{"compound": "Ge", "space_group": "Fd-3m, No. 227", "system": "under (001)[110] shear, all other stress components relaxed", "method": "RPBE", "remark": "the same calculation in r2SCAN missed its lab check", "ideal shear strength (first peak of the true stress) [GPa]": 8.80}
{"compound": "Si", "space_group": "Fd-3m, No. 227", "system": "ordered substitutional alloy with B occupying 1/16 of the Si sites, charge-neutral Si15B cell with F-43m symmetry, sheared on the (111) plane in the [11-2] direction, remaining stresses relaxed to zero", "method": "RPBE", "remark": "not checked against measurements; earlier instabilities weren't tested", "ideal shear strength (first peak of the true stress) [GPa]": 7.98, "engineering shear strain at the peak stress [%]": 31.5, "change in the ideal shear strength from the pure host's [%]": 2.3}
{"compound": "AlN", "space_group": "P63mc, No. 186", "system": "ordered substitutional alloy with In occupying 1/8 of the Al sites, wurtzite, charge-neutral Al7InN8 supercell, space group P3m1, (10-10)[-12-10] shear, other stress components relaxed", "method": "r²SCAN", "remark": "not checked against measurements; earlier instabilities weren't tested", "ideal shear strength (first peak of the true stress) [GPa]": 17.9, "engineering shear strain at the peak stress [%]": 22.3, "change in the ideal shear strength from the pure host's [%]": -10.1}